t-phase Hf0.5Zr0.5O2 (P42/nmc) with 6.25% Sc (cation-site basis) and 1.56% compensating O vacancies (O-site basis), in-plane lattice fixed to the polar phase's (001) plane at -2% biaxial strain, most stable orientation of this phase, one Hf15Zr15Sc2O63 special quasirandom structure
functional: r²SCAN+rVV10
effective coordination number of Sc: 6.7
mean bond length of Sc: 2.149 Å
effective coordination number of Hf: 6.8
mean bond length of Hf: 2.129 Å
effective coordination number of Zr: 7.0
mean bond length of Zr: 2.154 Å

vacancy-compensated Sc-doped Pca2₁ ZrO2, Sc on 6.25% of cation sites and vacancies on 1.56% of O sites, (111) layer biaxially strained by -3%, one Zr30Sc2O63 quasirandom cell, no configurational averaging
functional: r²SCAN+rVV10
effective coordination number of Sc: 6.3
mean bond length of Sc: 2.117 Å
effective coordination number of Zr: 6.7
mean bond length of Zr: 2.121 Å
effective coordination number of O: 3.4
mean bond length of O: 2.120 Å